La substituting for Hg in monoclinic Cu2 Hg1 S3 Se1 Sn1 (No. 8) (at the allowed chemical potentials that minimize its formation energy) was studied in r²SCAN with HSE06 band edges, where its formation energy ΔE$_{f}$ with the Fermi level at the center of the bandgap equals 1.24 eV.
Within HSE06 hybrid DFT, the (011) surface of Li3Ga(BO3)2 (P-1) (ending in Li over LiO2, from the bulk band edges) is found to have an electron affinity of 1.19 eV.